According to r2SCAN+rVV10, a surface Si atom (bonded to 3 Co and Si, and to Si of the adsorbate; level with the adsorbate-free surface's top heavy atom) beside intact adsorbed SiCl2 on CoSi<sub>2</sub>(111) (bare, Si-Co-Si termination) (0.91 nm⁻² coverage) has a shortest Si–Co bond of 2.24 Å, a longest Si–Co bond length of 2.38 Å, a length of the Si–Si bond of 2.57 Å and a distance from Si to the bonded Si atom of the adsorbate of 2.39 Å.